Computed values

When vacancy-mediated yttrium diffusion in Mo3Al in #223 (on Mo's site, paired with a vacancy of Mo) is calculated with r2SCAN (remark: this method missed its lab check), the extrinsic diffusion activation energy (fixed vacancy concentration) is 2.95 eV.

When vacancy-mediated silicon diffusion in VN in #187 (on N's site, paired with a vacancy of N) is calculated with r2SCAN (remark: this method missed its lab check; a structure wasn't relaxed in its final electronic state; an upper bound), the extrinsic diffusion activation energy (fixed vacancy concentration) is 3.15 eV.